DFT results

free-standing (001) slab of polar orthorhombic (Pca21) ZrO2 with 6 cation layers, polar axis c, 1×2 cell, with 2 × (OH⁻ added on the positive face and H⁺ added on the negative face), doped with 2 Y for Zr and 1 O vacancy per 53 Å² cell, dopants in the outermost cation layer at the polarization's positive face; LDA on r2SCAN+rVV10 geometries (remark: not checked against measurements; includes a lasting rearrangement of the host); dissolution energy of bixbyite Y2O3 with displaced host cations forming monoclinic ZrO2 -0.219 eV per Y